DFT results

Within ωB97M-V/SMD//B3LYP-D4, the Si-Si bond rupture of SiF-Si under attack by OH⁻ (with N(CH$_3$)$_4$⁺) in aqueous solution, at a corner of a ten-atom cage of silicon with H caps, as on a (111) face (cluster model) (3 extra explicit H2O, [preassociated etchant] = 1 M, associative mechanism) (remark: this method missed its lab check) is found to have a gas-phase electronic component of the free-energy barrier at 25 °C of -55.4 kJ mol⁻¹, an implicit solvation contribution to the free energy barrier at 25 °C of 36.2 kJ mol⁻¹, a zero-point correction to the Gibbs free energy barrier at 25 °C of 4.2 kJ mol⁻¹, a thermal enthalpy contribution to ΔG‡ at 25 °C of 0.4 kJ mol⁻¹ and an entropic contribution (−TΔS‡) to the Gibbs free energy of activation at 25 °C of 56.8 kJ mol⁻¹. H$_3$PO$_4$ attack on the Si-O bond of Si(OH)$_2$-O in the Si(OH)$_2$O(SiH$_2$O)$_4$ ring, a cluster model of SiO$_2$, in water with H$_3$O⁺ present (3 extra explicit H2O, [preassociated etchant] = 1 M, associative mechanism) was studied in ωB97M-V/SMD//B3LYP-D4 (remark: this method missed its lab check), where its gas-phase electronic component of the free-energy barrier at 25 °C equals -5.8 kJ mol⁻¹, its implicit solvation contribution to the free energy barrier at 25 °C equals -13.0 kJ mol⁻¹, its zero-point correction to the Gibbs free energy barrier at 25 °C equals 17.9 kJ mol⁻¹, its thermal enthalpy contribution to ΔG‡ at 25 °C equals -4.2 kJ mol⁻¹ and its entropic contribution (−TΔS‡) to the Gibbs free energy of activation at 25 °C equals 70.1 kJ mol⁻¹. Within ωB97M-V/SMD//B3LYP-D4, the aqueous cleavage of the Si-H bond of SiH-H on an edge of a ten-atom cage cut from silicon and capped with H, as on a (100) face (a cluster model of silicon) by F⁻ with NH4⁺ (3 more waters included explicitly, 1 mol dm⁻³ etchant with its components already associated, proceeds directly with no adduct) (remark: this method missed its lab check; a lower path may exist) is found to have a gas-phase electronic component of the free-energy barrier at 25 °C of 31.0 kJ mol⁻¹, an implicit solvation contribution to the free energy barrier at 25 °C of 21.6 kJ mol⁻¹, a zero-point correction to the Gibbs free energy barrier at 25 °C of -4.9 kJ mol⁻¹, a thermal enthalpy contribution to ΔG‡ at 25 °C of 4.1 kJ mol⁻¹ and an entropic contribution (−TΔS‡) to the Gibbs free energy of activation at 25 °C of 44.2 kJ mol⁻¹. Within ωB97M-V/SMD//B3LYP-D4, the reaction in which H$_2$SO$_5$ in water oxidizes the silicon–germanium bond of the SiGe model cluster Si(GeH$_3$)$_2$(OH)-GeH$_3$ (stepwise oxidation by 1 molar preassociated etchant with 3 added explicit waters) (remark: this method missed its lab check; ωB97M-V's barriers for Ge and SiGe are far above those from measured etch rates) is found to have a gas-phase electronic component of the free-energy barrier at 25 °C of -1.3 kJ mol⁻¹, an implicit solvation contribution to the free energy barrier at 25 °C of 39.4 kJ mol⁻¹, a zero-point correction to the Gibbs free energy barrier at 25 °C of -8.0 kJ mol⁻¹, a thermal enthalpy contribution to ΔG‡ at 25 °C of 1.7 kJ mol⁻¹ and an entropic contribution (−TΔS‡) to the Gibbs free energy of activation at 25 °C of 50.8 kJ mol⁻¹.